## trigonal GaLaO6Te (P-31c), valence-band holes
HSE06 + spin-orbit coupling results
Seebeck coefficient S at T = 900 K and doping concentration 1e+18 cm⁻³: 865 uV/K
Seebeck coefficient S at T = 900 K and doping concentration 1e+19 cm⁻³: 667 uV/K
Seebeck coefficient S at T = 900 K and doping concentration 1e+20 cm⁻³: 468 uV/K
Seebeck coefficient S at T = 900 K and doping concentration 1e+21 cm⁻³: 271 uV/K

## triclinic Gd3O12Y5 (P1)
DFT-r2SCAN results
remark: without LO-TO splitting
top zone-centre optical mode: 583 1/cm

## Sr2AlNbO6 (Fm-3m), holes
r2SCAN + spin-orbit coupling results
Seebeck coefficient S at T = 600 K and doping concentration 1e+18 cm⁻³: 801 uV/K
Seebeck coefficient S at T = 600 K and doping concentration 1e+19 cm⁻³: 603 uV/K
Seebeck coefficient S at T = 600 K and doping concentration 1e+20 cm⁻³: 405 uV/K
Seebeck coefficient S at T = 600 K and doping concentration 1e+21 cm⁻³: 212 uV/K

## LiTcO4·3H2O (P63mc)
r2SCAN+rVV10 results
rms atomic displacement of lithium per Cartesian direction at 0 K: 0.092 Å
rms atomic displacement of technetium per Cartesian direction at 0 K: 0.041 Å
rms atomic displacement of oxygen per Cartesian direction at 0 K: 0.073 Å
rms atomic displacement of hydrogen per Cartesian direction at 0 K: 0.149 Å

## C-type O3Pm2
DFT-HSE06 results
high-frequency dielectric constant: 3.70
refractive index n: 1.92
refractive index anisotropy (Δn): 0.000
below-bandgap Fresnel reflectance: 0.100
αe: 9.50 Å³ per formula unit

## chalcopyrite InLiSe2, valence-band holes
HSE06 + spin-orbit coupling results
Seebeck coefficient S at room temperature and doping concentration 1e+18 cm⁻³: 517 uV/K
Seebeck coefficient S at room temperature and doping concentration 1e+19 cm⁻³: 326 uV/K
Seebeck coefficient S at room temperature and doping concentration 1e+20 cm⁻³: 161 uV/K
Seebeck coefficient S at room temperature and doping concentration 1e+21 cm⁻³: 52 uV/K

## monoclinic ordered AgGaSe0.5S1.5 (C2)
DFT-r2SCAN results
maximum squared thickness-shear coupling factor: 5.0 %
maximum effective transverse piezoelectric coefficient e31,f: 0.39 C/m²
max. energy harvesting FoM: 1.8 GPa

## tetragonal Ba2S2Se2Zr (I4/mmm)
r2SCAN + spin-orbit coupling results
remark: The undoped crystal's own electrons and holes change the coefficient by 10 μV/K or more up to 10¹⁸ per cm³ at 600 K and up to 10¹⁹ at 900 K, and the second set's often at heavier doping and lower temperature too. Those values, of which some even have their sign reversed, hang on the gap, and on giving electrons and holes the same relaxation time. r2SCAN usually makes a gap too narrow. HSE06 gives these bands a gap of 1.03 eV
carrier concentration n = p in the undoped material at room temperature: 7.5e+13 per cm³
carrier concentration n = p in the undoped material at 600 K: 1.5e+17 per cm³
carrier concentration n = p in the undoped material at 900 K: 2.6e+18 per cm³

## orthorhombic N6Sr (Fddd)
DFT-r2SCAN results
rms atomic displacement of strontium per Cartesian direction at 0 K: 0.043 Å
rms atomic displacement of nitrogen per Cartesian direction at 0 K: 0.071 Å

## orthorhombic NbNiTe5 (Cmcm)
HSE06 + spin-orbit coupling results
intrinsic S at room temperature: 1 uV/K
intrinsic S at 600 K: 1 uV/K
intrinsic S at 900 K: 0 uV/K

## B31 RhSi
DFT-r2SCAN results
rms atomic displacement of rhodium per Cartesian direction at 298 K: 0.063 Å
rms atomic displacement of silicon per Cartesian direction at 298 K: 0.066 Å

## hexagonal MnNd4OSe6 (P63mc)
DFT-r2SCAN results
remark: without LO-TO splitting
top zone-centre optical mode: 384 1/cm

## half-Heusler InLiSn
r2SCAN + spin-orbit coupling results
remark: The undoped crystal's own electrons and holes change the coefficient by 10 μV/K or more up to 10²⁰ per cm³ at 300 K, up to 10²⁰ at 600 K and up to 10²⁰ at 900 K, and the second set's often at heavier doping and lower temperature too. Those values, of which some even have their sign reversed, hang on the overlap, and on giving electrons and holes the same relaxation time. r2SCAN can close a real gap. HSE06 gives these bands no gap
carrier concentration n = p in the undoped material at room temperature: 7.9e+19 per cm³
carrier concentration n = p in the undoped material at 600 K: 9.5e+19 per cm³
carrier concentration n = p in the undoped material at 900 K: 1.3e+20 per cm³

## orthorhombic AgSSe2SrY (Cmcm), valence-band holes
r2SCAN + spin-orbit coupling results
maximum PF/τ at room temperature: 5.7 ×10¹⁰ W/(m K² s)
maximum PF/τ at 600 K: 20 ×10¹⁰ W/(m K² s)
maximum PF/τ at 900 K: 35 ×10¹⁰ W/(m K² s)

## hexagonal CN2O2Y2 (P63/mmc), n-type conduction
HSE06 + spin-orbit coupling results
Seebeck coefficient S at T = 600 K and doping concentration 1e+18 cm⁻³: -564 uV/K
Seebeck coefficient S at T = 600 K and doping concentration 1e+19 cm⁻³: -366 uV/K
Seebeck coefficient S at T = 600 K and doping concentration 1e+20 cm⁻³: -182 uV/K
Seebeck coefficient S at T = 600 K and doping concentration 1e+21 cm⁻³: -70 uV/K

## hexagonal Ge3OTi5 (P63/mcm)
DFT-r2SCAN results
rms atomic displacement of titanium per Cartesian direction at 298 K: 0.064 Å
rms atomic displacement of germanium per Cartesian direction at 298 K: 0.064 Å
rms atomic displacement of oxygen per Cartesian direction at 298 K: 0.074 Å